Simulation summary

Ni12Zn4B in Im-3m, cubic / DFT-r2SCAN / net magnetic moment μ 0.23 Bohr magnetons per atom
Be3AlN3 in P63/mmc, hexagonal / DFT-r2SCAN / D_calc 3.17 g/cm3 / decomposition energy (negative if stable) 76 meV atom⁻¹ / atomization energy per atom 5.45 eV per atom
Sr15Mg16Si16 in I4mm, tetragonal / DFT-r2SCAN / net magnetic moment μ 0.00 Bohr magnetons per atom
Bi12PdTa3O27F(011) surface in P1, triclinic / DFT-r2SCAN / surface energy per unit area 0.63 J m-2
TlAg16Al7B8Se32 in P-4 / HSEsol / calculated electronic band gap 1.95 eV
GeAs2O7 in C2, monoclinic / r2SCAN+rVV10 / electron DOS mass 0.38 m_e / density of states effective mass of holes m_dh 4.67 m_e / minimum energy separation to the next conduction band for states near the CBM 3.63 eV / minimum directional electron effective mass 0.37 m_e / largest principal value of the conduction-band effective mass tensor 0.40 m_e / energy separation between the CBM and the opposite-spin conduction band edge 0.00 eV
NaCa6GdF16 in P-6m2, hexagonal / r2SCAN0 (remark: the magnetic order is undecided) / net magnetic moment μ 0.29 Bohr magnetons per atom
Ni7Ge3 in C2/m, monoclinic / DFT-r2SCAN / D_calc 9.10 g/cm3 / decomposition energy (negative if stable) 38 meV atom⁻¹ / atomization energy per atom 4.64 eV per atom / D(E_F) 0.38 per eV per atom